Computed values

* monoclinic zirconia (P2_1/c, no. 14), complex of a vacancy on the oxygen sublattice and a fluorine atom occupying an oxygen lattice site, ground-state configuration in each charge state: DD-r2SCAN (remark: not checked against measurements) defect relaxation volume in charge state -1 at EF = E_VBM 2.2 Å^3, relaxation volume in charge state -1 with the Fermi level at the conduction band minimum 1.9 Å^3, rate of change of the formation energy with equibiaxial tensile strain in (001), charge -1, Fermi level at the top of the valence band -104 meV/%, formation energy strain slope, uniaxial tension ∥ [100], q = -1, EF − E_VBM = 0 -53 meV/%